DFT results

When neutral magnesium on the rhodium site in tetragonal Mg4RhNi (space group P4/mmm) (24-atom supercell) is calculated with hybrid DFT (HSE06), the density of states within about 0.4 eV of the Fermi level is 0.341 states/eV per atom.
When Zr substituting for Ti (site 1 of 2) in Ti2NbMo3N6 (space group R3) (1 in 8) is calculated with hybrid DFT (HSE06), the density of states within about 0.4 eV of the Fermi level is 0.276 states/eV per atom.
When a neutral Ni vacancy in NiSi2 (space group Fm-3m) (24-atom cell) is calculated with DFT-PBEsol, the density of states within about 0.4 eV of the Fermi level is 0.288 states/eV per atom.
We ran PET-MAD-S 1.6 (machine-learned potential) on rhombohedral Ti3N (space group R-3c) and found that its volume is 13.8 Å³/atom.